formula & space group & case & method & remark & result \\
\hline
unmodified tantalum (110) & - & ordered monolayer of the amine C8H19N (R-NH2 → RNH2*, R = octyl), 5.21 × 10¹⁴ molecules/cm², 2 per cell & optB88-vdW on rev-vdW-DF2 geometries & this kind of calculation missed its lab check; such changes were mostly too negative; noisy by about 0.05 eV & work-function modification Δϕ due to the coating -3.05 eV \\
gaseous difluorocarbene (CF2) & - & C atom (bonded to 2 F), isolated-molecule calculation & CCSD(T) with a fixed core hole on r2SCAN+rVV10 geometries & less sure, as its T1 diagnostic is high & C 1s BE shift from C with 4 bonded H neighbors in CH$_4$ vapor 7.69 eV \\
unmodified copper (110) & - & ordered monolayer of the thiol C12H26S (R-SH → RS* + ½ H2, R = dodecyl), 3.72 × 10¹⁴ molecules/cm², 1 per cell & r2SCAN+rVV10 on rev-vdW-DF2 geometries & not checked against measurements & bare-surface work function Φ$_0$ 4.55 eV \\
reaction Ir(EtCp)(cod)* → Ir(EtCp)* + cod* on Ir(111) precovered with 5.6 NH per nm² & - & 1.61 nm² cell, cod: 1,5-cyclooctadiene & harmonic transition-state theory on r2SCAN+rVV10//rev-vdW-DF2 & the same calculation in rev-vdW-DF2 missed its lab check on clean surfaces' barriers; the layer has a lower arrangement that the search missed; the search may have missed a lower arrangement of the layer; the path may rise further; only an estimate, as no saddle converged; may be too fast, as any rise to the separated fragments isn't counted; DFT didn't follow the whole path & log10 k$_{fwd}$ (s⁻¹) at 200 °C -12.2; log10 k$_{fwd}$ (s⁻¹) at 300 °C -7.6; log10 k$_{fwd}$ (s⁻¹) at 400 °C -4.5; decadic logarithm of the reactive sticking coefficient at 300 °C in the absence of blocking by the layer -14.2 \\
β-Si$_3$N$_4$(0001) (NH$_2$: 6.0 nm⁻², NH: 6.0 nm⁻²) & - & band of the bend of NH bonded to two Si (the lower in wavenumber of 2 such; 2 modes per cell) at the reacting site before the step N-H* + MoCl5 → N-MoCl4* + HCl, simulation cell of 1.5 nm² & r2SCAN+rVV10 & not checked against measurements & I$_{IR}$ per cell (E ⊥ surface) 0.3 km/mol \\
amorphous In-Ga oxide (In:Ga = 1:5) & - & O atom (bonded to 1 In and 2 Ga; to 1 In and 3 Ga without the defect; 2.86 Å from the defect) at interstitial H (charge +1; as a hydroxyl; nearest metals Ga at 2.3 Å, Ga at 2.5 Å, Ga at 2.7 Å, In at 2.9 Å and In at 3.1 Å) & HSE06 on r2SCAN geometries & such values missed their lab check; a learned potential made the glass & ¹⁷O QCC (C_Q) 5.22 MHz \\
α-Al2O3 & R-3c & Ga on Al's site next to Si on Al's site, charge 0, spin 1/2, about C3 symmetry & DD-PBE0 on HSE06 geometries & this charge is never the stable one & total spin-up minus spin-down population of the Al atoms 0.02 electrons; total spin-up minus spin-down population of the Ga atoms 0.45 electrons; total spin-up minus spin-down population of the O atoms 0.53 electrons; total spin-up minus spin-down population of the Si atoms 0.00 electrons \\
gallium zinc oxide (amorphous, 1 Ga per 1 Zn) & - & O atom (bonded to 2 Ga and 1 Zn at 1.83 to 1.95 Å), defect-free, melt-quenched sample 5 & r2SCAN with semicore states & such values missed their lab check; a learned potential made the glass & ¹⁷O QCC (C_Q) 5.72 MHz \\